DFT results

Task: estimate the rev-vdW-DF2 result for the reaction Mo(CH3)I3* + H* → MoI3* + CH4* on Mo(110) (remark: this method missed its lab check; the path may rise further; only an estimate, as no saddle converged).
Answer: Ea relative to separately adsorbed reactants 0.98 eV

Q: What does r2SCAN+rVV10 give for the reaction Si-F + H2O → Si-OH + HF of one molecule with one Si-F bond in amorphous silicon oxyfluoride (SiOF) whose F atomic fraction is 7% (represented by Si36F8O68) (at one 1.58 Å bond picked as typical, with the attacked Si bonded to F at 1.58, O at 1.60, O at 1.60 and O at 1.63 Å, and the leaving F to 1 Si, with the molecule beside it, before it reacts) (remark: the glass is a bond-switching model)?
A: The Bader charge on the attacked Si atom is 3.27 e, the QTAIM charge of the leaving F atom is -0.84 e, the Bader charge of the molecule-derived O is -1.25 e and the q_Bader(transferred H) is 0.62 e.

Q: What does RPBE give for a 5-atom Ag cluster on Ru(0001), with a quarter layer of O in hcp hollows (2×2) (lowest form found, unreacted with the surface) (remark: the same calculation in r2SCAN+rVV10 missed its lab check; a larger cell may hold a lower, longer shape)?
A: The binding energy per atom relative to isolated adatoms (positive = bound) is 0.03 eV, the E_(N−1) + E1 − EN (adsorbed clusters and isolated adatom) is -0.07 eV, the excess energy per atom relative to the bulk metal is 0.30 eV, the per-atom atomisation energy of the adsorbed cluster into gas-phase atoms, leaving the clean slab is 1.72 eV and the energy cost of dividing into two surface-bound clusters with 3 and 2 atoms is -0.02 eV.

Q: What does DFT-r2SCAN give for a Ga atom (bonded to 4 O; 3.85 Å from the defect) at an O vacancy holding one H (charge +1; as H on metal; the missing O was bonded to 2 In and 1 Ga; nearest metals Ga at 1.8 Å, In at 2.3 Å, In at 2.4 Å, Ga at 3.3 Å and Zn at 3.4 Å) in amorphous InGaZnO4 with a low mass density of 4.75 g cm⁻³ (remark: not checked against measurements; a learned potential made the glass; without the cell's charged background, about 0.2 eV higher per unit of positive charge; with the core hole its sign may differ)?
A: The initial-state contribution to the Ga 1s binding energy shift from the average over Ga atoms in the defect-free film is 0.59 eV and the initial-state Ga 1s core-level shift (CLS) from the same atom's binding energy in the pristine structure is 0.15 eV.